Computed values

TiScH4 (R-3m)
functional: r²SCAN
density of electronic states g(E) within roughly 0.4 eV on either side of the Fermi level: 0.286 states/eV per atom

theta-TaN, (11-20) slab, t_film = 8.8 Å
functional: PW91
density of electronic states g(E) within roughly 0.2 eV on either side of the Fermi level: 0.502 states/eV per atom

Ni6Co3Ru2Fe (Cm)
functional: AM05
remark: doubtful: it includes the strain energy of another functional's geometry
alloy formation enthalpy from the R3m parent compounds FeCoNi2 and RuCoNi2: -12.93 meV atom⁻¹

VTiO4 (P-421m), (100) slab, t_film = 6.8 Å
functional: r²SCAN
electron work function: 5.56 eV

TiTaC2 (R-3m), (11-20) surface, 7.7 Å film
functional: PBE
electron work function: 3.99 eV

AlGaP2 (R3m), neutral gallium-on-phosphorus antisite defect (next to 1 Al and 3 Ga), simulation box of 28 atoms
functional: PBE
remark: doubtful: the moment doesn't fit the electron count, so bands are partly filled on this k-mesh
total magnetic moment per cell: 1.788 Bohr magnetons
highest spin moment of any atom: 0.273 Bohr magnetons

MoW2Si6 (C2/m), (001) slab, t_film = 4.5 Å
functional: r²SCAN
density of electronic states g(E) within roughly 0.2 eV on either side of the Fermi level: 0.507 states/eV per atom

Ga2Al2TeSeS2, 2D form
functional: LDA
remark: doubtful
ionization energy: 5.47 eV

NiPtSi2 (Pmc21)
functional: PBEsol
remark: doubtful: it includes the strain energy of another functional's geometry
ΔHf: -0.64 eV per atom

Sc2InBN4 (Cm), (010) slab, t_film = 3.4 Å
functional: HSEsol
remark: doubtful: the cells may differ in a second way, such as a distortion that only some of them made, so their differences needn't come from the stated change
calculated energy gap: 2.47 eV

MnZn (Pm-3m), (110) surface, 8.5 Å film
functional: PBE
remark: not the ground state
electron work function: 4.59 eV

RuAl2 (I4/mmm), (100) surface, 12.5 Å film
functional: PBEsol
electron work function: 4.39 eV

CsCl-type AlCo
functional: MS2
remark: doubtful
density of electronic states g(E) within roughly 0.4 eV on either side of the Fermi level: 0.335 states/eV per atom

TiHfO4 (C2)
functional: PBEsol
V/N: 12.7 Å^3/atom

Zn5S3Se2 (I-4m2), bismuth-for-zinc substitution (next to 4 S), 1 out of 25
functional: MACE-MPA-0 (machine-learned potential)
substitution energy E_sub: 2.35 eV

Al5InGa2Te3Se5 (Pm)
functional: MACE-MPA-0+D3(BJ) (machine-learned potential)
K0: 28 GPa